Task: estimate the r2SCAN+rVV10 result for orthorhombic Cs1 Hg1 Ho1 Te3 in Cmcm.
Answer: electron mass (along a) 0.21 m_e, electron mass (along c) 0.43 m_e and electron mass (along b) 0.96 m_e

Task: estimate the DFT (r2SCAN) result for monoclinic K1 N3 U1 Zn1 in P21/m.
Answer: electron mass (along b) 4.3 m_e, electron mass (along a) 8.2 m_e and electron mass (normal to the ab plane) 38 m_e